First-principles data

Task: estimate the DFT-PBE result for KSb(BF4)F3 (space group P63).
Answer: net magnetization 0.0 μ_B/atom

Q: What does r2SCAN+rVV10 give for Ca5GeAs2 (space group Cmcm, #63)?
A: The net magnetization is 0.0 μ_B/atom.